Compound & Symmetry & Case & Functional & Remark & Result \\
\hline
PbSnAlNaO6 & R3 & - & PBEsol & - & Debye characteristic temperature from elastic data 473.1 K \\
ordered Ge0.5Si0.5O2 & Cmmm & under biaxial strain of -2% in the (001) plane & GAM & - & mean atomic volume 9 Å³ per atom \\
SnCdS2 & C2/m & - & r2SCAN & - & minimum first-shell coordination distance d_min of Sn 2.815 Å; maximum first-shell Sn–neighbour separation r_max 2.920 Å \\
Al5CuY & P4/mmm & - & SevenNet-l3i5 (machine-learned potential) & - & lowest zone-center optical phonon frequency (negative if imaginary) 104.9 cm-1 \\
SrO2 & Cmcm & uniaxial strain ε = +0.75% along [001] & TM & doubtful: it relaxed to a cell whose proportions differ from the given one's by over 8% & elastic strain energy 0.359 meV atom⁻¹; applied uniaxial stress (σ > 0 for tension) 1.226 GPa \\
Ca2LaTaO6 & C2/m & - & r2SCAN & - & minimum first-shell coordination distance d_min of Ca 2.336 Å; maximum first-shell Ca–neighbour separation r_max 2.403 Å \\
Ta2Cr2C3 & C2/m & - & PBEsol & without LO-TO splitting & maximum zone-center phonon frequency (no LO-TO splitting) 780 cm-1 \\
Zr2Nb5 & R-3m & - & PBEsol & - & c33 163.5 GPa; c44 32.05 GPa; ν (Hill average) 0.429; polycrystalline longitudinal sound velocity 4.588 km s⁻¹; polycrystalline shear wave velocity 1.621 km s⁻¹; Debye characteristic temperature from elastic data 206.9 K \\